Calculated properties

Q: What does DFT (r2SCAN) give for a nearest-neighbor Ti_Si–Hᵢ pair in β-silicon nitride (most favourable atomic arrangement for each defect charge) (remark: not checked against measurements)?
A: The charge-state -1 relaxation volume, Fermi level pinned to the valence band edge is 9.9 Å3, the V_rel (q = -1, E_F = CBM) is 7.6 Å3, the dE_f/dε_∥ ((001) biaxial strain, tension positive, charge state -1, E_F = E_VBM) is -175 meV/%, the strain sensitivity of the defect formation energy under [100] uniaxial tensile stress, signed minimum over orientations (q = -1, Fermi level at VBM) is -105 meV/% and the maximum strain derivative of the defect formation energy over orientations, uniaxial tension along [100], charge state -1, Fermi level at the VBM is -16 meV/%.

Q: What does r²SCAN+rVV10 give for the etch step (*O)2SiF2 + H2O(g) → (*O)SiF2(OH) + *OH (H2O breaking the Si-O back bond; once the site has reacted with 2 HF) on bare α-quartz SiO2(0001), closed by siloxane bridges (1.44 nm^2 surface supercell)?
A: The d(Si–O) of the new bond in the product is 1.60 Å and the d(O–H) of the new bond in the product is 0.96 Å.

Q: What does binary-encounter-Bethe (BEB) theory on G0W0 levels//ωB97X-D3(BJ) give for gaseous Ga(vinyl)3 (name: trivinylgallium) (remark: this method missed its lab check)?
A: The maximum total electron ionization cross section σ_max is 18.9 Å².

Q: What does r²SCAN on HSE06 geometries give for a nearest-neighbor Y_Hf–V_O pair in orthorhombic HfO₂ (hafnium oxide) in Pca2₁, no. 29 (charge 0, spin 1/2, on the O site with 3 Hf at a mean 2.10 Å, about C1 symmetry, nucleus: O with 4 Hf at 2.09 to 2.33 Å, 2.2 Å from the atom with the most spin) (remark: the electron may be partly the host's own; in a test radical the isotropic part was over 25% off the all-electron value)?
A: The ¹⁷O A_iso is -19.1 MHz and the anisotropic ¹⁷O hyperfine coupling constant b (A∥ = a + 2b) is -5.22 MHz.

Task: estimate the r²SCAN-D4/SMD//B3LYP-D4 result for H₃O⁺-assisted hydrolysis of the Ge–N bond of GeF₃-NHGe(OH)₃ (a model cluster for the oxidized germanium nitride surface) in water (explicit solvation by 3 further H2O, 1 mol dm⁻³ etchant, by an associative mechanism) (remark: this method missed its lab check; in ωB97M-V/SMD it lies below a neighboring minimum, so is no barrier from that side; probably too high, as the hydronium must stay beside the bond).
Answer: Gibbs free energy of the first transition state (Ge-O bond formation) relative to the separated reactants at 25 °C 27.4 kJ mol⁻¹ and Gibbs energy ΔG of transition state 3 (hydrogen transfer step) with respect to infinitely separated reactants at 25 °C -16.6 kJ mol⁻¹

Task: estimate the hybrid DFT (HSE06) result for a Si atom (bonded to 2 O at 1.61 to 1.63 Å and 2 Si at 2.31 to 2.34 Å; bonded to the added O; 0.6 Å into the Si from the interface) at interstitial O (charge 0; 2.0 Å into the Si from the interface) in a stack of (110)Si/SiO₂ structure (remark: one small model of the interface).
Answer: ground-state IAO charge of Si 0.99 e

Q: What does r²SCAN on HSE06 geometries give for the Cr_C defect in cubic diamond (carbon) (charge 0, spin 1, about Td symmetry, nucleus: C with 4 C at 1.54 to 1.56 Å, 2.96 Å from the atom with the most spin, mean of 12 alike)?
A: The atomic spin population (Voronoi partitioning) is -0.001 electrons.

Task: estimate the ωB97M-V//r²SCAN+rVV10 result for the reaction Ga(C2H5)3(g) + H* → Ga(C2H5)2* + C2H6(g) (exchange with a surface group; the molecule's C atom bonds to the surface group's H atom, and the rest of the molecule stays on the surface) at a surface N adatom on H-covered AlN(0001)-2×2 with N adatoms (1.00 nm² cell) (remark: not checked against measurements; a higher saddle may lie on the way; a lower path may exist; the saddle covers only a later part of the step).
Answer: ΔE‡ (from the start of the path) 1.56 eV and E_TS − E(separated reactants) -0.84 eV

Task: estimate the DD-PBE0 on HSE06 geometries result for a nearest-neighbor Ga_Zr–Ti_Zr pair in monoclinic zirconia (charge 0, spin 1/2, about C1 symmetry, nucleus: O with 1 Ti at 2.08 Å and 3 Zr at 2.19 to 2.38 Å, 2.47 Å from the atom with the most spin) (remark: a lower, rearranged state exists).
Answer: ¹⁷O A_iso -21.1 MHz, anisotropic ¹⁷O hyperfine coupling constant b (A∥ = a + 2b) -13.0 MHz and atomic spin population (Voronoi partitioning) 0.075 electrons

Task: estimate the PBEsol on HSE06 geometries result for an O vacancy with added H (charge +3; 3.7 Å into the amorphous Al2O3 from the interface; nearest its centre are H at 0.0 Å, O at 1.0 Å and O at 1.7 Å) in a stack of non-crystalline Al₂O₃ layer over a non-crystalline InGaZn₄O₇ underlayer (remark: atoms' shifts narrowly missed their lab check; one small model of the interface; includes a wider rearrangement of the stack; atoms move off their sites; the passivant doesn't stay bonded at the defect; a lower structure may be missing).
Answer: change in initial-state O 1s binding energy caused by the defect at one atom 1.0 Å from its centre 2.07 eV, change in initial-state O 1s binding energy caused by the defect at one atom 1.7 Å from its centre 1.34 eV, defect-induced chemical shift of the aluminum 2p binding energy (initial state, one atom, lower-valued of 2 environments at 2.3 Å from the defect centre) 0.64 eV, initial-state contribution to the defect-induced Al 2p binding-energy shift ΔE_B of an individual atom 2.3 Å from the defect center (algebraically higher of 2 distinct shifts at that distance) 0.79 eV, change in initial-state Al 2p binding energy caused by the defect at one atom 2.4 Å from its centre 0.78 eV and change in initial-state O 1s binding energy caused by the defect at one atom 2.4 Å from its centre 0.72 eV

Q: What does HSE06 on r²SCAN geometries give for an O atom (bonded to 2 In and 1 Ga; 3.94 Å from the defect) at interstitial H (charge +1; as a hydroxyl; nearest metals In at 2.5 Å, In at 2.5 Å, In at 2.7 Å, Ga at 2.7 Å and Ga at 2.7 Å) in amorphous In-Ga oxide (In:Ga = 1:2) (remark: such values missed their lab check; a learned potential made the glass)?
A: The C_Q(¹⁷O) is 4.16 MHz.

Q: What does DFT (r2SCAN) give for an O atom (bonded to 1 In and 2 Ga; 3.04 Å from the defect) at an O vacancy holding one H (charge +1; as H on metal; the missing O was bonded to 2 In and 1 Ga; nearest metals Ga at 1.9 Å, In at 2.3 Å, In at 2.3 Å, Zn at 3.0 Å and In at 3.7 Å) in amorphous In-Ga-Zn oxide (In:Ga:Zn = 1:2:1) (remark: not checked against measurements; a learned potential made the glass; without the cell's charged background, about 0.2 eV higher per unit of positive charge; with the core hole its sign may differ)?
A: The initial-state ΔBE(O 1s) vs. the O mean in the defect-free film is 0.04 eV and the O 1s binding energy shift in the initial-state approximation, relative to the same atom without the defect is 0.25 eV.

Q: What does RPBE//r²SCAN+rVV10 give for the etch step *RuCl + *Cl → RuCl2(g) (the Ru is an adatom, and takes Cl from the terrace) on RuAl(110) with 1.0 Cl per square nanometre adsorbed on its terrace (1.00 nm^2 surface supercell) (remark: not checked against measurements; its electronic state is in doubt; r2SCAN+rVV10's magnetism here may be an artefact)?
A: The ΔE_r for forming the adsorbed products, before they desorb is 0.39 eV.

Task: estimate the RPBE//rev-vdW-DF2 result for SiH₂I₂* → SiHI₂* + H* on Si-terminated C54-TiSi₂(111) with 10.3 Cl/nm² preadsorbed (cell cross-section 1.36 nm^2) (remark: the layer has a lower arrangement that the search missed; the surface itself rearranges; counts from the reactant's rearranged layer; may include a further rebuilding of the surface; the barrier may be too low, as DFT didn't follow the whole path).
Answer: E_TS − E(gas-phase reactant) 2.39 eV

Task: estimate the RPBE on r²SCAN geometries result for a substitutional Ag impurity at the N site in NNb in P$\bar{6}$m2 (remark: not checked against measurements).
Answer: Ag impurity formation energy, referenced to bulk Ag and N₂ 10.65 eV

Q: What does ωB97M-V//ωB97X-D3(BJ) give for the gas-phase ion-pair formation e⁻ + BMe3(OMe2) → BMe2(OMe2)⁺ + CH3⁻ + e⁻ (remark: not checked against measurements)?
A: The thermodynamic energy threshold E_thr at 0 K is 8.31 eV.

Task: estimate the PBEsol ΔSCF on r²SCAN+rVV10 geometries result for a surface Ga atom (bonded to H and 3 N; 0.1 Å above the adsorbate-free surface's top heavy atom) beside reacted GeH4 (split into GeH3 (on N) and H (on Ga)) on pristine GaN (101̄0) facet (surface concentration Γ = 1.01 nm⁻²) (remark: its lab check passed, but had no case like this; its calibration, in a metal, may not carry over; other products may be lower).
Answer: Ga 2p3/2 core-level binding energy (CLBE, from the surface's pre-adsorption vacuum level, aligned to one measured peak) 1121.84 eV

Task: estimate the rev-vdW-DF2 result for the reaction RhCp(CO)2* → Rh(CO)2* + (Cp)* on Rh(211) precovered with 1.7 (Cp) per nm² (cell cross-section 1.78 nm^2) (remark: this method missed its lab check on clean surfaces' barriers; the layer rearranges into a higher form than its reference, and a lower one may exist; an adsorbate's ring lies on the surface, and has nearly left its metal; the search may have missed a lower arrangement of the layer).
Answer: barrier height from the adsorbed reactant to the transition state 0.47 eV

Task: estimate the ωB97M-V/SMD//B3LYP-D4 result for Si–O bond cleavage in SiF₃-OTi(OH)₃ (titanium silicate cluster model) by OH⁻ in aqueous solution (explicit solvation by 3 further H2O, 1 mol dm⁻³ etchant, by an associative mechanism) (remark: this method missed its lab check; includes the metal's uptake of water; the metal may hold too few waters; forms with a further bridge, which can be much lower, were left out).
Answer: relative Gibbs energy of the pre-reactive complex (25 °C, separated reactants as zero) -44.1 kJ mol⁻¹, relative Gibbs energy of TS1 (Si-O bond forming and H transfer, 25 °C, separated reactants taken as zero) -22.3 kJ mol⁻¹, G_rel of the 1st intermediate (adduct, T = 25 °C, referenced to separated reactants) -67.1 kJ mol⁻¹, free energy of the second transition state (formation of the Si–O bond) relative to the isolated reactants at 25 °C -37.1 kJ mol⁻¹, Gibbs energy ΔG of the 2nd intermediate (addition complex) relative to the infinitely separated reactants at 25 °C -41.8 kJ mol⁻¹ and free energy of adduct intermediate IM3 with respect to the isolated reactants at 25 °C -44.5 kJ mol⁻¹

Q: What does HSE06-D3(BJ)//r²SCAN+rVV10 with a ωB97M-V cluster correction give for the etch step (*Si)2(*SiF)Si• + SF4(g) → (*Si)2(*SiF)SiF + SF3(g) (the dangling bond taking F from SF4) on silicon (100) surface in the 2×1 reconstruction with one fluorine atom at each end of every dimer (supercell cross-section 1.18 nm²) (remark: not checked against measurements; a structure isn't fully relaxed)?
A: The energy of reaction for infinitely separated reactants and products is -1.61 eV and the E_des of the gaseous product is 0.14 eV.

Task: estimate the rev-vdW-DF2 result for the TaSi₂(101̄2) slab with one Pd atom substituted at the Ta site 4.2 Å below its Si-terminated surface (remark: this method missed its lab check on pure metals).
Answer: E_f(Pd_Ta) with respect to solid Pd and Ta 1.82 eV

Task: estimate the r²SCAN-D4/SMD//B3LYP-D4 result for the aqueous cleavage of the Ti-N bond of Ti(OOH)(OH)2-NHTi(OH)3 (a cluster model of titanium nitride in peroxide) by acid hydrolysis with H3O⁺ (3 additional explicit water molecules, 1 M etchant, hydrolysis) (remark: this method missed its lab check; the metal has fewer neighbors than in many solids, so may react far more easily than its film; the metal may hold too few waters; ωB97M-V's barriers on metals are below measured ones; forms with a further bridge, which can be much lower, were left out).
Answer: Gibbs free energy of activation ΔG‡ at 25 °C for the greatest climb from the reactants or any previously reached minimum 17.6 kJ mol⁻¹ and decadic logarithm of the Eyring–Polanyi rate per bond in s⁻¹ at 25 °C with etchant at 1 mol dm⁻³ 9.7

Task: estimate the LAK on r²SCAN geometries result for a Ga atom (neighbours O at 1.85, 1.86, 2.04 and 2.12 Å; H at 1.67 Å; nearest metal Ga at 3.10 Å; 1.67 Å from the defect) at an O vacancy holding two H (charge +2; as one H on metal and a hydroxyl; the missing O was bonded to 2 In and 2 Ga; nearest metals Ga at 2.0 Å, In at 2.3 Å, Ga at 2.3 Å, In at 3.0 Å and In at 3.3 Å) in a-InGaO (In:Ga = 1:1) (remark: such values missed their lab check; a learned potential made the glass; the sign means little, as η is near 1).
Answer: nuclear quadrupole coupling constant C_Q of ⁷¹Ga 26.2 MHz and EFG asymmetry parameter η 0.94

Q: What does B2GP-PLYP-D3(BJ)//ωB97X-D3(BJ) give for the gas-phase ion-pair formation e⁻ + GeH(NMe2) → GeH⁻ + NMe2⁺ (rearranged) + e⁻ (remark: not checked against measurements)?
A: The thermodynamic energy threshold E_thr at 0 K is 8.06 eV.